crystal & space group & system & experimental value & method & remark & result \\
\hline
C1 La1 Ni2 P1 & Cmcm & - & - & GGA-PBEsol & - & bulk elastic modulus 148 GPa \\
Zr2Au3 & P4/nmm & - & - & HSE12s & - & volume per atom 19.1 Å³ per atom \\
Ba2 Br6 K1 Na1 & R3 & - & - & GGA-PBEsol & - & lowest zone-center optical phonon frequency (negative if imaginary) 38.47 cm⁻¹; average ε$_∞$ 2.884; mean long-wavelength refractive index 1.698; birefringence Δn (n$_e$ − n$_o$) -0.010 \\
Al1 S1 & Pnnm & - & - & GGA-PBEsol & without LO-TO splitting & maximum zone-center phonon frequency (no LO-TO splitting) 494 cm⁻¹ \\
Li3YSc2S3Te3 & P31m & +1.6% biaxial strain in the (10-10) plane, other dimensions held & - & LDA & - & calculated smallest direct gap 1.388 eV \\
Ni8 Sn1 & I4/mmm & biaxially strained by +1.5% in the (001) plane & - & r²SCAN & - & volume per atom 11.6 Å³ per atom \\
CsCl-type MnPd & - & shear strain of +1.8% between the [110] and [001] directions & unstrained MnPd (CuAuI type, P4/mmm): ordered moment 4.4 μB (for Mn, 298 K, neutron diffraction) & rVV10 & not the ground state & N(E) within ~0.2 eV of E$_F$ 0.603 states/eV per atom; DOS spin polarization near E$_F$ -55.21 %; maximum local spin moment 3.893 Bohr magnetons; strain energy E$_s$ 1.263 meV atom⁻¹; shear stress 1.421 GPa \\
Hg1 Mg1 S2 & I4$_1$/amd & - & - & AM05 & - & N(E) within ~0.2 eV of E$_F$ 0.145 states/eV per atom \\